Calculated properties

At the r2SCAN+U level, Ni2TiSiO6 (space group P21/c) shows a ρ_calc of 4.64 g/cm^3 and an E_compound − E_competing phases of 25 meV/atom.
At the r²SCAN level, CsSr4YAs4 (space group P2_1/c) shows a mean atomic volume of 33.3 Å³/atom.
At the r2SCAN+rVV10 level, MgZrSnO4 (space group Pnma) shows a net spin moment of 0.00 μB per atom.
According to r²SCAN, the (100) surface of NaAgF4 (space group I4/mcm) has a VBM depth below vacuum of 9.05 eV.
According to PBEsol+DMFT at 600 K, Z-phase CrTaN (double counting: following, bands: pbesol, kelvin: 600) has a DMFT magnetic-ion character of the band-edge states (lesser of the two edge values, 0 if there is no gap or a broad band defines it) of 0.00 %.
At the r²SCAN level, Pd9Te (space group P4/nmm) shows an E_form of -0.08 eV atom⁻¹.
At the r2SCAN+rVV10 level, CuFe2SnC2O4F12 (space group C2/c) shows a B_0 of 57 GPa.
At the r²SCAN level, rock-salt SrTe shows a B_0 of 35 GPa. Experimentally, SrTe (Fm-3m) has a bulk modulus of 40 GPa.
At the r2SCAN+rVV10 level, Ir2AsO5 (space group P21/c) shows a mean atomic volume of 11.7 Å³/atom.
According to HSE06+D3, MnSnVO6 (space group P2/c) (remark: the magnetic order is undecided) has a maximum on-site magnetic moment of 4.08 μ_B, a magnetization of 0.12 T and a lowest energy among non-FM spin configurations, referenced to FM of 0.0 meV per magnetic atom.
According to r²SCAN, the (101) facet of Co2B (space group I4/mcm) has a work function φ of 4.41 eV.
According to r2SCAN+rVV10, Sc2MnAlBi (space group P1) has a maximum on-site magnetic moment of 3.73 μ_B, a magnetization of 0.00 T and an absolute DOS spin polarization at E_F of 0.00 %.
At the r²SCAN level, Mn2GaSn (space group P4/mmm) shows a ρ_calc of 7.47 g/cm^3, an E_coh per atom of 3.17 eV atom⁻¹ and an electronic DOS g(E_F) of 0.427 per eV per atom.
According to r²SCAN, ordered ScTe0.5Se0.5 (space group R3m) has a ρ_calc of 5.43 g/cm^3, an E_compound − E_competing phases of 43 meV/atom, an E_coh per atom of 4.78 eV atom⁻¹ and an electronic DOS g(E_F) of 0.12 per eV per atom.
At the r2SCAN+U level, Co2Au2O5 (space group P-3m1) shows an E_form of -0.70 eV atom⁻¹.
At the r²SCAN level, Hf2NbFe (space group P3m1) (remark: the magnetic order is undecided) shows a maximum on-site magnetic moment of 2.49 μ_B, a magnetization of 0.28 T, an absolute DOS spin polarization at E_F of 1 % and a lowest energy among non-FM spin configurations, referenced to FM of 0.0 meV per magnetic atom.
According to r2SCAN+rVV10, Ag2CuPO4 (space group P21/c) (remark: the magnetic order is undecided) has a maximum on-site magnetic moment of 0.65 μ_B, a magnetization of 0.11 T, an absolute DOS spin polarization at E_F of 86 % and a lowest energy among non-FM spin configurations, referenced to FM of 0.0 meV per magnetic atom.
At the r2SCAN+U level, SrLa3Ni2O8 (space group Amm2) shows a ρ_calc of 6.73 g/cm^3 and an E_compound − E_competing phases of -12 meV/atom.
According to SCAN, NaBiTc2O6 (space group R32) has a net spin moment of 0.00 μB per atom.
At the r2SCAN+rVV10 level, BaTeO2(SO4) (space group P2_1/c) shows a net spin moment of 0.00 μB per atom.
According to r²SCAN, SrLa3SbSe4 (space group P4/nmm) has a theoretical band gap of 0.00 eV.
According to PET-MAD, by classical dynamics at 300 K, Li6LaAs3 (space group R3m) (temperature: 1200) has a coefficient of linear thermal expansion (CLTE) at room temperature from MD simulations using a universal machine-learning potential of 23.2 10⁻⁶/K.
According to r²SCAN, Cs2K4CdP2Te (space group R-3m) has a net spin moment of 0.00 μB per atom.
At the r²SCAN level, ZnGeF4 (space group I-4) shows an E_form of -2.38 eV atom⁻¹.
According to r2SCAN+rVV10, FePb2Sb (space group C2/m) has an E_form of 0.04 eV atom⁻¹.
According to r2SCAN+rVV10, the (101) facet of CdIn2GeAs4 (space group P-42m) has a surface energy per unit area of 0.68 J/m2.
According to r²SCAN, Ti4FeC3 (space group Pmma) has a shear modulus of 97 GPa and a Young's modulus (Y) of 242 GPa.
At the r2SCAN+rVV10 level, LaNbF7 (space group P2_1) shows a theoretical band gap of 0.81 eV.
According to r²SCAN, Na2LiTi3H3F18 (space group P1) has a ρ_calc of 2.50 g/cm^3 and an E_coh per atom of 4.59 eV atom⁻¹.
At the r2SCAN+U level, Zn2FeScO5 (space group Pbam) shows a mean atomic volume of 11.5 Å³/atom.
At the r²SCAN level, MgBeAlNbN4 (space group Pc) shows a ρ_calc of 3.95 g/cm^3, an E_compound − E_competing phases of 77 meV/atom and an E_coh per atom of 5.58 eV atom⁻¹.
According to GGA-PBEsol, the (22-41) surface of Zr3O (space group P6/mmm) has a work function φ of 3.15 eV.